First-principles data

Calculations on Sc3Zr in I4/mmm with PBE yield a magnetization M of 0.00 μB/atom.
With r²SCAN+rVV10, we obtain for trigonal SrGeTeO6 in #149 a magnetization M of 0.00 μB/atom.
Calculations on orthorhombic BiSbS3 in #62 with r²SCAN+rVV10 yield a magnetization M of 0.00 μB/atom.
Calculations on orthorhombic Ti7Li2Na6O18 in #20 with r2SCAN yield a magnetization M of 0.00 μB/atom.
Calculations on tetragonal Al8Pd4Y in #139 with r2SCAN yield a magnetization M of 0.00 μB/atom.
With r2SCAN, we obtain for LaThNi4 in Cmmm a magnetization M of 0.00 μB/atom.
Calculations on rhombohedral magnesium orthotellurate in #146 with r2SCAN yield a magnetization M of 0.00 μB/atom.
Calculations on orthorhombic thorium ditelluride in #71 with r²SCAN+rVV10 yield a magnetization M of 0.00 μB/atom.
With r2SCAN, we obtain for monoclinic Cu3LiGe2O6 in #12 a magnetization M of 0.00 μB/atom.
With r2SCAN, we obtain for LiMgTa4O12 in Cmmm a magnetization M of 0.00 μB/atom.
Calculations on RhTaO4 in Cmmm with r2SCAN yield a magnetization M of 0.00 μB/atom.
Calculations on trigonal Pb3Rh2 in #164 with r²SCAN+rVV10 yield a magnetization M of 0.00 μB/atom.